With RPBE on r2SCAN geometries, we obtain for solute Sb atoms in TiN (space group Fm-3m, #225) (chemical-potential range limited by precipitation of the pure elements or by vacancies forming spontaneously, without other compounds as competing phases) (remark: not checked against measurements) an equilibrium activation energy of diffusion as an interstitial, from its most stable site (Ti-rich) of 9.19 eV and an equilibrium activation energy of diffusion as an interstitial, from its most stable site (N-rich) of 10.96 eV.
With ωB97M-V/SMD//B3LYP-D4, we obtain for the aqueous cleavage of the Si-C bond of SiH-CH2 at a corner of the cage Si4(CH2)6, whose other corners bear H (a cluster model of SiC) by water (associative mechanism, in pure water, 3 extra water molecules treated explicitly) (remark: this method missed its lab check) an electronic energy of the reactant complex relative to the separated reactants of -22.4 kJ/mol, an electronic energy of the first transition state relative to the separated reactants (Si-O forms and 2 H transfers) of 139.1 kJ/mol, an electronic energy of the intermediate relative to the separated reactants (adduct) of 138.4 kJ/mol, an electronic energy of the second transition state relative to the separated reactants (Si-C breaks and H transfer) of 180.5 kJ/mol and an electronic energy of the product complex relative to the separated reactants of -91.4 kJ/mol.
With r2SCAN + T-matrix and Boltzmann transport, we obtain for B on Hf's site in monoclinic HfO2 (space group P21/c) (charge +3, B relaxed off the site, like an interstitial beside a vacancy, no free-carrier scattering, 1e20 defects/cm³) (remark: this method missed its lab check on dopants that give free carriers; the host's anharmonic force constants fit less well than usual) a mean phonon-defect scattering rate from the mass change alone (1.5 THz) of 0.87 ns⁻¹, a mean phonon-defect scattering rate from the mass change alone (2 THz) of 2.6 ns⁻¹, a mean phonon-defect scattering rate from the mass change alone (3 THz) of 14 ns⁻¹, a mean phonon-defect scattering rate from the mass change alone (4 THz) of 39 ns⁻¹, a mean phonon-defect scattering rate from the mass change alone (6 THz) of 53 ns⁻¹ and a mean phonon-defect scattering rate from the mass change alone (8 THz) of 16 ns⁻¹.
With PBEsol on HSE06 geometries, we obtain for N on O's site with added H (charge 0; 0.7 Å into the amorphous InGaZnO4 from the interface; nearest its centre are N at 0.5 Å, H at 0.5 Å and Zn at 2.1 Å) in a stack of non-crystalline Al2O3 layer over a non-crystalline InGaZnO4 underlayer (remark: atoms' shifts narrowly missed their lab check; one small model of the interface; includes a wider rearrangement of the stack) an initial-state O 1s binding-energy shift caused by the defect (one atom 2.9 Å from the defect's centre) of 0.05 eV, an initial-state O 1s binding-energy shift caused by the defect (one atom 3.0 Å from the defect's centre) of -0.20 eV, an initial-state O 1s binding-energy shift caused by the defect (one atom 3.1 Å from the defect's centre) of 0.11 eV, an initial-state Zn 2p binding-energy shift caused by the defect (one atom 3.1 Å from the defect's centre) of -0.09 eV, an initial-state O 1s binding-energy shift caused by the defect (one atom 3.2 Å from the defect's centre) of 0.01 eV and an initial-state Ga 2p binding-energy shift caused by the defect (one atom 3.4 Å from the defect's centre) of -0.09 eV.
With r2SCAN+rVV10, we obtain for a C atom (in C11H20O2; bonded to 2 C and O) of reacted 2,2,6,6-tetramethyl-3,5-heptanedione (enol) (inserted into a surface Si-N bond) on amorphous Si3N4 bearing 4.3 NH2 groups and 4.3 NH groups per square nanometer (adsorbed at a surface density of 0.43 × 10¹⁴ per cm²) (remark: one small patch, and a learned potential made the glass; the surface is metastable, as it has a lower form; other products may be lower) a shortest bond length C-C of 1.34 Å, a longest bond length C-C of 1.52 Å, a bond length C-O of 1.36 Å and a height above the adsorbate-free surface's top heavy atom of 1.5 Å.
With optB88-vdW//rev-vdW-DF2, we obtain for the reaction Si2H6* + I* → SiH3SiH2* + HI* on Si-terminated Mo3Si(110) precovered with 5.9 I per nm² (1.35 nm² cell) (remark: the same calculation in rev-vdW-DF2 missed its lab check on clean surfaces' barriers; the barrier may be too high, as the path starts above the reactants' lowest state; the layer rearranges into a higher form than its reference, and a lower one may exist) a reverse activation barrier from the separately adsorbed products of 1.22 eV.
With rev-vdW-DF2//r2SCAN+rVV10, we obtain for the reaction PdI* + Cl* + HI(g) → PdI2* + HCl(g) at a top Pd atom (originally bonded to 4 Cl) on (110) facet of α-PdCl2 (in-plane supercell area: 1.55 nm2) (remark: not checked against measurements) a reaction energy of the ligand's uptake of -0.69 eV.
With LDA, we obtain for sodium- and yttrium-codoped wurtzite ZnO, with 16.7% and 16.7% of cation sites occupied, respectively (single-domain, fully relaxed Zn32Na8Y8O48 supercell, one special quasi-random structure) (remark: the same calculation in r2SCAN+rVV10 missed its lab check; uncertain, as one strain is very soft; functionals disagree widely) a piezoelectric constant d33 of 23.0 pm/V.